Calculated properties

Q: What does DFT (PBEsol) give for Ba2SbO4 [I4/mmm]?
A: The volume is 16.9 Å³/atom.